DFT results

Crystal; Symmetry; Theory; Mean atomic volume [Å³ per atom]
In3Zr4SnTe4; Pmmm; DFT (r2SCAN); 24.3